{"compound": "AlCo2Zr2", "space_group": "No. 127", "method": "DFT-PBEsol", "lowest optical phonon at the zone centre (negative if imaginary) [cm⁻¹]": 82.50}
{"compound": "RhSr2", "space_group": "No. 225", "method": "r²SCAN+D3(BJ)", "density of states within about 0.2 eV of the Fermi level [states/eV per atom]": 0.960, "mean Fermi velocity [10⁵ m/s]": 3.279}
{"compound": "HfSe8TiV2", "space_group": "No. 12", "system": "ultrathin sheet, 2 monolayers", "method": "r²SCAN+D3(BJ)", "cleavage energy [J/m2]": 0.43}
{"compound": "Ag2P2O7", "space_group": "C2/m", "system": "neutral O vacancy (site 3 of 3), 33-atom cell, from the pure elements", "method": "MACE-MPA-0 (machine-learned potential)", "formation energy [eV]": 2.57}
{"compound": "Ba2Cd2Sb3", "space_group": "No. 12", "system": "In-for-Cd substitution (site 1 of 2), on 1 of 8 sublattice sites", "method": "PBEsol+D3(BJ)", "remark": "doubtful: it includes the strain energy of another functional's geometry", "substitution energy [eV]": 0.23}
{"compound": "Al4Cu7Ga", "space_group": "No. 2", "system": "(001) slab, 6.3-Å-thick slab", "method": "HISS", "remark": "doubtful: it includes the strain energy of another functional's geometry", "surface energy [J/m2]": 1.11}
{"compound": "Mo2Nb2S3Se5", "space_group": "No. 8", "system": "ultrathin sheet, 2 monolayers", "method": "r²SCAN+rVV10", "cleavage energy [J/m2]": 0.41}
{"compound": "AlFeMn", "space_group": "No. 129", "method": "PET-OMat-S (machine-learned potential)", "remark": "without LO-TO splitting", "highest zone-center phonon [cm-1]": 347}